First-principles data

compound & case & theory & remark & Bader partial charge of the reacting tin atom at the transition state [e] & Bader partial charge of the reacting nitrogen atom at the transition state [e] & Bader partial charge of the reacting oxygen atom at the transition state [e] \\
\hline
α-cristobalite SiO$_2$(101) terminated by 4.9 non-geminal single silanol groups per nm² & reaction O-Sn(NMe2)3* + OH → O-Sn(NMe2)2(OH)* + NMe2 (ligand's substitution by a radical; following O-H* + Sn(NMe2)4 → O-Sn(NMe2)3* + HNMe2; the grafted Sn is bonded to one O of the surface), slab model with a 1.63 nm² lateral cell & r2SCAN+rVV10 & the saddle may be that of another motion & 2.31 & -0.86 & -1.20 \\